DFT results

compound; space group; system; method; theoretical band gap [eV]; observed
Xe; Im-3m; at 4 GPa; HSE06+D3; 7.62; Xe (solid, Fm-3m) at ambient pressure: band gap = 9.28 eV (exciton absorption spectrum)
Pt7Ag; Fm-3m; -; LDA (VWN); 0.00; -